First-principles data

Within PBE+D3(BJ), In4Se3S (space group No. 156) is found to have a hole effective mass mh* harmonically averaged over directions of 0.158 m_e.